{"formula": "Ti₃O", "sg": "Cmmm, orthorhombic", "xc": "DFT-r2SCAN", "mean Bader charge on titanium atoms [e]": 0.50, "mean Bader charge on oxygen atoms [e]": -1.49}
{"formula": "Y₃NiSn₇", "sg": "Amm2, orthorhombic", "xc": "DFT-r2SCAN", "imaginary dielectric function ε2 (interband only) at 3 eV": 16, "imaginary dielectric function ε2 (interband only) at 5 eV": 6.9}
{"formula": "K₂Ce₂PuS₆", "sg": "C2/m, monoclinic", "xc": "r²SCAN+rVV10", "mean Bader charge on potassium atoms [e]": 0.82, "mean Bader charge on cerium atoms [e]": 1.94, "mean Bader charge on plutonium atoms [e]": 1.87, "mean Bader charge on sulfur atoms [e]": -1.23}
{"formula": "La₂AgIn₃", "sg": "Cm, monoclinic", "xc": "DFT-r2SCAN", "volume [Å^3/atom]": 27.4}
{"formula": "Ag₂CuSiTe₄", "sg": "I-4, tetragonal", "xc": "r²SCAN+rVV10", "electric field gradient Vzz at Cu [×10²¹ V/m²]": -0.64, "asymmetry parameter of the electric field gradient at Cu": 0.00, "magnitude of e²qQ/h at the Cu site [MHz]": 3.38, "position of the highest-frequency peak in the copper NQR spectrum [MHz]": 1.69, "electric field gradient Vzz at Si [×10²¹ V/m²]": 0.07, "asymmetry parameter of the electric field gradient at Si": 0.00}
{"formula": "Na₂Ca₃Cl₈", "sg": "C2/m, monoclinic", "xc": "r²SCAN+rVV10", "effective mass of electrons [mₑ]": 0.53}
{"formula": "Sc11Zn4Al9", "sg": "Cmmm", "xc": "DFT-r2SCAN", "paramagnetic Curie–Weiss temperature [K]": 14}
{"formula": "Pd₆Au₃Sb", "sg": "P2₁/m, monoclinic", "xc": "DFT-r2SCAN", "electron occupation of the 5p subshell per antimony atom": 3.1, "normalized first moment of the occupied Sb 5p projected density of states about EF [eV]": -4.74}